AlTi (P4/mmm, No. 123), freestanding 1.85-nm-thick (111)-oriented thin film, orientation relative to the four-atom cell axes, thickness of 8 atomic planes | DFT-r2SCAN (remark: a lower magnetic state may have been missed; magnetic here, unlike the bulk, perhaps spuriously; functionals differ widely on its moments) | density of states at the Fermi level: 0.607 states/(eV atom)
reaction Ni(CH2CHCH2)(Cp)* → Ni(cyclo[CCHCHCHCH])(CH2CHCH2)* + H* on Ni/Si-terminated NiSi(111) precovered with 4.3 I per nm², 1.16 nm² surface supercell | harmonic transition-state theory on rev-vdW-DF2 (remark: this method missed its lab check on clean surfaces' barriers; the layer rearranges into a higher form than its reference, and a lower one may exist; the barrier may be too high, as the path starts above the reactants' lowest state; may be too fast, as any rise to the separated fragments isn't counted) | log10 of the forward rate constant in s⁻¹ (200 °C): 5.6 | log10 of the forward rate constant in s⁻¹ (300 °C): 7.0 | log10 of the forward rate constant in s⁻¹ (400 °C): 8.0
O-covered Mo(110) (0.50 ML, threefold sites, 2×1), surface Mo atom (bonded to O and 10 Mo, and to O of the adsorbate; 1.2 Å below the adsorbate-free surface's top heavy atom; one of 2 alike) beside intact adsorbed MoOCl4, surface coverage 0.89 nm⁻² | r²SCAN ΔSCF on r²SCAN+rVV10 geometries (remark: its lab check passed, but had no case like this; partly dissociated, with a bond stretched by over 18%; at best metastable, as a reacted form is lower) | core-level Mo 3d5/2 binding energy (from the Fermi level, calibrated to one measured line): 228.18 eV | core-level Mo 3d5/2 binding-energy shift (relative to the substrate's own line): 0.28 eV | initial-state part of the Mo 3d5/2 shift (relative to the substrate's own line): 0.39 eV | final-state (screening) part of the Mo 3d5/2 shift (relative to the substrate's own line): -0.11 eV
amorphous 10:1:1 indium-gallium-zinc oxide, O atom (bonded to 4 In; 2.72 Å from the defect) at an O vacancy holding one H (charge -1; as H on metal; the missing O was bonded to 4 In; nearest metals In at 2.0 Å, In at 2.5 Å, In at 2.5 Å, Ga at 2.7 Å and In at 3.2 Å) | HSE06 on r²SCAN geometries (remark: such values missed their lab check; a learned potential made the glass; it may ionize in a larger cell; metals trap two of the electrons, and in HSE06 such forms are almost never as stable as charge +1; includes a lasting rearrangement of the glass) | quadrupole coupling C_Q of ¹⁷O: -3.81 MHz
RuAl(110) with 9.0 F per nm² on its terrace, etch step *RuF3 + *F → RuF4(g) (the Ru is an adatom, and takes F from the terrace), 1.00 nm² cell | rev-vdW-DF2//r²SCAN+rVV10 (remark: not checked against measurements; includes a rearrangement of the surface; its electronic state is in doubt; other bonds change too; r2SCAN+rVV10's magnetism here may be an artefact; the saddle may be that of another motion) | reverse barrier (from the adsorbed products): 0.28 eV
tetragonal (P42/nmc) Hf0.5Zr0.5O2 with Mg on 6.25% of the cation sites and compensating vacancies on 3.12% of the O sites, clamped to the polar phase's (111) plane at -2% biaxial strain, in its own lowest orientation, one quasi-random Hf15Zr15Mg2O62 cell | DFT-PBEsol (remark: the same calculation in r2SCAN+rVV10 missed its lab check; the tetragonal cell is distorted, and is tetragonal only on average) | energy relative to the polar Pca21 film: -17.9 meV per formula unit
the reaction AlCl3* → AlCl2* + Cl* on Al/Ni-terminated NiAl(110) precovered with 8.5 CO per nm², 0.94 nm² cell | RPBE//rev-vdW-DF2 (remark: the barrier may be too high, as the path starts above the reactants' lowest state; the saddle has no imaginary mode on a rigid slab; the reactant is unbound in this method, so this means little) | activation barrier from the adsorbed reactant: 0.68 eV
[Sc(C6H4O2)(OH)(H2O)3] dissolved in water, distorted octahedral, singlet, ligand bound by 2 phenolic O; ligand, in any protonation state: catecholate | ωB97M-V/SMD//B3LYP-D4 with no outer waters | Wiberg bond order from Sc to the ligand's phenolic O: 0.55 | Wiberg bond order from Sc to hydroxide: 0.75 | lowest Wiberg bond order from Sc to water: 0.26 | highest Wiberg bond order from Sc to water: 0.29
clean MgO(100) surface, C atom (bonded to H and 2 C, and to Mg of the surface) of intact adsorbed hexafluoroacetylacetone (enol), surface coverage 0.71 nm⁻² | HSE06 ΔSCF on r²SCAN+rVV10 geometries (remark: not checked against measurements; at best metastable, as a reacted form is lower; a bond of the surface opens) | core-level C 1s binding-energy shift (relative to C bonded to H and 2 C in gaseous Hhfac): -3.27 eV
B-O bond-breaking reaction in wet etching of borosilicate glass (modeled as a B(OH)2-OSi(OH)3 cluster) by aqueous HF, microsolvated by 4 extra waters, 1 mol/L etchant, associative route | ωB97M-V/C-PCM//B3LYP-D4 (remark: this method missed its lab check) | Gibbs energy barrier at 25 °C (largest rise from the reactants or any minimum reached first): 56.7 kJ/mol | log10 of the Eyring rate per bond in s⁻¹ (25 °C, 1 mol/L of etchant): 2.9
amorphous 3:2:1 indium-gallium-zinc oxide, O atom (bonded to 3 In; 3.24 Å from the defect) at interstitial H (charge -1; as a hydroxyl; nearest metals Ga at 2.6 Å, Ga at 2.6 Å, In at 2.6 Å, Ga at 2.6 Å and In at 2.7 Å) | HSE06 on r²SCAN geometries (remark: such values missed their lab check; a learned potential made the glass; it may ionize in a larger cell; metals trap two of the electrons, and in HSE06 such forms are almost never as stable as charge +1) | quadrupole coupling C_Q of ¹⁷O: 4.54 MHz
van der Waals heterostructure of monolayer PtS2 on polar monolayer Ga2Te3 (α-In2Se3 structure), 2×2/(√3×√3)R30°, strained polar layer, change when its dipole is switched from away from PtS2 to toward it | HSE06-D3(BJ) on r²SCAN+rVV10 geometries (remark: not checked against measurements) | change in energy: 1.28 meV/Å² | change in the electrostatic potential step (vacuum above minus below): 1.793 V
Si/Ti-terminated Ti5Si3(0001) with one Ti atom 5.1 Å below the surface replaced by Ir | BEEF-vdW on rescaled rev-vdW-DF2 geometries (remark: the same calculation in rev-vdW-DF2 missed its lab check on pure metals) | substitution energy (Ir taken from solid Ir, Ti returned to solid Ti): 0.36 eV
splitting of surface-bound AlCl3 into surface-bound AlCl2 and Cl on the Al/Sc-terminated (111) face of Al3Sc already carrying 4.3 N(CH3)2 adsorbates per square nanometer, 1.16 nm² surface supercell | r²SCAN+rVV10//rev-vdW-DF2 (remark: the same calculation in rev-vdW-DF2 missed its lab check on clean surfaces' barriers; the saddle has no imaginary mode on a rigid slab; the surface itself rearranges; it binds differently on the clean surface) | energy of the transition state less that on the clean surface, both relative to the gas: 0.73 eV
CoAl (Pm-3m), Br trapped at a vacancy of Al, Br next to 8 Co and 6 Al | RPBE on rescaled r²SCAN geometries (remark: not checked against measurements; run without spin, though r2SCAN would give the crystal moments; the small cell strains the interstitial, raising its energy) | binding energy of interstitial Br to the vacancy (positive if they attract, without zero-point energy): 6.76 eV | binding energy of interstitial Br to the vacancy (positive if they attract, with zero-point energy from r2SCAN): 6.79 eV
amorphous In-Ga-Zn oxide (In:Ga:Zn = 4:2:3), O atom (bonded to 1 In, 1 Ga and 1 Zn; 3.72 Å from the defect) at an O vacancy with one H 2.2 Å away (charge -1; as H on metal; the missing O was bonded to 1 In, 1 Ga and 2 Zn; the metals nearest to the vacant site are Zn at 1.4 Å, Ga at 1.5 Å, Zn at 2.0 Å, In at 2.4 Å and Zn at 3.4 Å) | LAK on r²SCAN geometries (remark: such values missed their lab check; a learned potential made the glass; it may ionize in a larger cell; metals trap two of the electrons, and in HSE06 such forms are almost never as stable as charge +1) | quadrupole coupling C_Q of ¹⁷O: 3.91 MHz
monoclinic ZrO2 (P21/c, No. 14), substitutional Ga impurity at the Zr site next to a substitutional Hf impurity at the Zr site (GaZr–HfZr), charge -1, atom: Ga with 6 O at 1.92 to 2.24 Å, part of the defect | PBEsol ΔSCF on r²SCAN geometries (remark: such values missed their lab check, which had only other elements) | core-level Ga 2p binding-energy shift (relative to Ga on Zr's site at charge -1): 0.01 eV
one N2 molecule on free-standing graphene with a six-atom hole (one ring) | RPBE-D3(0) on r²SCAN+rVV10 geometries (remark: r2SCAN+rVV10 missed its lab check on the few such cases measured; a lower path may be missing; the gas bonds to the opening on its way, and may stay there; the molecule can also react with the sheet; partly strain, at r2SCAN+rVV10's lattice constant) | energy relative to the free gas (at the transition state for passing through): 0.41 eV | barrier to pass through the sheet from its physisorption well: 0.52 eV
the aqueous cleavage of the Ga-As bond of Ga(OH)2(H2O)-AsH2 (a cluster model of GaAs) by HF, no further explicit waters, etchant at 1 mol/L, a path on which the metal first binds the new group | ωB97M-V/C-PCM//B3LYP-D4 (remark: this method missed its lab check; the metal has fewer neighbors than in many solids, so may react far more easily than its film; the metal may hold too few waters; ωB97M-V's barriers on metals are below measured ones) | Gibbs energy barrier at 25 °C (largest rise from the reactants or any minimum reached first): 100.6 kJ/mol | log10 of the Eyring rate per bond in s⁻¹ (25 °C, 1 mol/L of etchant): -4.8
6-layer MoS2 stacked AbA BcB CaC BcB AbA BcB from bottom to top, registry given bottom first, anions in caps | rev-vdW-DF2 (remark: not checked against measurements) | spacing between the facing atomic planes of layers 1 and 2 (from the bottom): 3.015 Å | spacing between the facing atomic planes of layers 2 and 3 (from the bottom): 3.014 Å | spacing between the facing atomic planes of layers 3 and 4 (from the bottom): 3.014 Å | spacing between the facing atomic planes of layers 4 and 5 (from the bottom): 3.015 Å | spacing between the facing atomic planes of layers 5 and 6 (from the bottom): 3.017 Å
alpha-quartz SiO2, substitutional C impurity at the O site next to an interstitial Cu atom (C_O–Cu_i), charge +2, spin 1/2, about C1 symmetry, nucleus: O with 2 Si at 1.68 to 1.69 Å and 1 Cu at 1.86 Å, 2.54 Å from the atom with the most spin | DFT-HSE06 (remark: may be spin-contaminated) | principal ¹⁷O hyperfine value (smallest in size): 14.7 MHz | principal ¹⁷O hyperfine value (middle in size): 17.2 MHz | principal ¹⁷O hyperfine value (largest in size): 35.9 MHz | core-polarization part of the isotropic ¹⁷O hyperfine coupling: -3.29 MHz
Rh (Fm-3m, No. 225), C adatom on the (111) surface, stepped (332) slab, no reconstruction, step type: B (close-packed, triangular microfacet), terrace width: 12.3 Å, coverage: 1 C per 8.0 Å of step, site: fcc hollow at step, Rh coordination: 2 edge + 1 terrace | DFT-PBEsol | height above the unrelaxed step edge: 0.98 Å | offset from the unrelaxed step edge towards the lower terrace: -0.73 Å | shortest C-Rh distance: 1.87 Å
Si-doped polar orthorhombic Hf0.25Zr0.75O2 (Pca2₁) with Si on 3.12% of cation sites, zero pressure, single Zr24Hf7SiO64 SQS realization, uniform (no nucleation or domain walls) switching through the tetragonal phase | HSE06 on r²SCAN+rVV10 geometries | calculated band gap (at the transition state): 5.69 eV
dissociation of adsorbed Al(C2H5)Cl into adsorbed AlCl and C2H5 on Al/Cu-terminated η2-CuAl(001) (axis setting b < c < a) | RPBE//rev-vdW-DF2 | activation barrier from the adsorbed reactant: 0.66 eV